Computed values

[transition-state theory on r2SCAN+rVV10 (no better than guessing on published processes)] clean TiN(100) versus amorphous SiO2 with a surface OH density of 4.1 per nm², initial uptake of tricarbonyl(trimethylenemethane)ruthenium after the inhibitor HCOOH (100 Pa; a full layer wherever it stays), precursor at 10 Pa (remark: this method missed its lab check on sticking probabilities; first steps on ideal surfaces, not a film's selectivity; one patch of a glass that a learned potential made; the limits are for a further step that takes 1 s or no time; the reference surface relaxed to a lower form; the slab has a lower form; this approach missed its lab check on selectivity; uptake on SiO2 is rough; uptake on TiN(100) is rough): lower-bound log₁₀ uptake-rate ratio, TiN(100)/SiO2, at 150 °C = -5.3, lower-bound log₁₀ uptake-rate ratio, TiN(100)/SiO2, at 250 °C = -4.1, lower-bound log₁₀ uptake-rate ratio, TiN(100)/SiO2, at 350 °C = -3.2, log10 of the TiN(100)/SiO2 uptake rate ratio, upper limit, at 150 °C = 1.9, log10 of the TiN(100)/SiO2 uptake rate ratio, upper limit, at 250 °C = 1.8, log10 of the TiN(100)/SiO2 uptake rate ratio, upper limit, at 350 °C = 1.8